Computed values

monoclinic NbP8V (C2) by r²SCAN -> formation energy -0.40 eV per atom
Ba6Ga5O (R-3c), neutral Ba vacancy, 24-atom cell by r²SCAN (remark: doubtful: a label or description may not fit the structure that was computed) -> mean outward shift of the defect site's first shell of neighbours 0.370 Å
rhombohedral ordered Ga0.125Al0.875As0.5Sb0.5 (R3), neutral antisite Ga on the As sublattice (Ga_As) (next to 3 Al and 1 Ga), 32-atom cell by LMBJ -> calculated gap between filled and empty levels 0.000 eV
monoclinic InSTe(010) (P2_1/c), 10.4 Å film by GGA-PBEsol -> ionization energy 5.40 eV
cubic HfK2NbO6 (Fm-3m), Cs at the K position (Cs_K), 1 in 8 by r²SCAN -> substitution energy 1.21 eV
Mg3RhCu2 (P4/mmm), (110) surface, 11.1 Å film by r2SCAN+SOC (remark: doubtful) -> density of states within about 0.2 eV of the Fermi level 0.463 states/eV per atom
tetragonal Nb3Si2 (P4/mbm), Ca at the Nb position (Ca_Nb) (6-fold site), 1 in 18 by r²SCAN -> lattice constant a 6.757 Å, lattice constant c 3.534 Å, mean distance from the doped site to its 6 nearest neighbours 2.730 Å, change in volume per atom 1.759 %
tetragonal C2Mg (P4_2/mnm), Ta at the Mg position (Ta_Mg), 1 in 16 by MACE-MPA-0 (machine-learned potential) -> substitution energy 0.83 eV
Sr3PbTe4 (P4/mmm), (110) surface, 16.4 Å film by GGA-PBEsol -> calculated smallest direct gap 1.416 eV
cubic BiTi3 (Pm-3n), Mg at the Bi position (Mg_Bi), 1 in 8 by GGA-PBEsol -> density of states within about 0.4 eV of the Fermi level 1.522 states/eV per atom
rhombohedral AuLi2Sn3Sr3 (R32) by PET-OMAD-S (machine-learned potential) (remark: doubtful: the cell and its end members may not have kept one structure) -> energy of mixing from SrLiSn and SrAuSn in the P-6m2 structure 9.387 meV/atom
orthorhombic Cr4N (Fdd2) by DFT-LDA (remark: doubtful: it includes the strain energy of another functional's geometry) -> formation energy -0.28 eV per atom
MoNi2 (P6/mmm), (11-20) surface, 10.1 Å film by GGA-PBEsol -> density of states within about 0.2 eV of the Fermi level 1.180 states/eV per atom
tetragonal GeO6ScTa (P4_2nm), Hf at the Sc position (Hf_Sc), 1 in 4 by HSE -> calculated widest gap near the Fermi level 3.677 eV, calculated gap between filled and empty levels 0.000 eV
Ba2CuZn (R3m), (11-20) surface, 6.7 Å film by r²SCAN (remark: doubtful) -> density of states within about 0.2 eV of the Fermi level 1.044 states/eV per atom
monoclinic Ga3In3S2Te4 (Cm), Zn at the Ga position (Zn_Ga) (site 2 of 3), 1 in 9 by r2SCAN+SOC (remark: doubtful: it includes the strain energy of another functional's geometry) -> substitution energy 0.75 eV
orthorhombic AsRhZr(010) (Pnma), 7.8 Å film by WC -> density of states within about 0.2 eV of the Fermi level 0.589 states/eV per atom
L12 Fe3Ga, Ti at the Ga position (Ti_Ga), 25% Ti by PBEsol+DMFT -> largest lasting moment of a d shell in the paramagnet 1.516 μB, largest instantaneous moment of a d shell 2.198 μB
tetragonal Al2GaPbPt12 (I4/mmm) by GGA-PBEsol -> formation energy -0.48 eV per atom
CaLaPdCu (F-43m), neutral Cu-on-Pd antisite, 32-atom cell by GGA-PBEsol -> density of states within about 0.4 eV of the Fermi level 0.634 states/eV per atom
trigonal Al2Ga3Y(10-10) (P-3m1), 15.7 Å film by r²SCAN -> surface energy 0.99 J/m²
LiScTi2O6 (R3), Bi substituting for Ti (6-fold site), 1 in 8 by TM (remark: doubtful: it includes the strain energy of another functional's geometry) -> substitution energy 7.15 eV
tetragonal LaSeSn(100) (P4/nmm), 8.4 Å film by DFT-LDA (remark: doubtful: it includes the strain energy of another functional's geometry) -> surface energy 0.94 J/m²
monoclinic Cl5InLa4 (C2/m), neutral La vacancy (V_La) (next to 4 Cl and 2 In), 30-atom cell, from the pure elements by TM (remark: doubtful: it includes the strain energy of another functional's geometry) -> formation energy 1.42 eV